Simulation summary

Q: What does optB88-vdW give for Cd₂Y₂RbCsN₄ in P222, orthorhombic (remark: doubtful: the cell and its end members may not have kept one structure)?
A: The RbYCdN₂–CsYCdN₂ mixing energy (P222 endmembers as reference) is 4.547 meV atom⁻¹.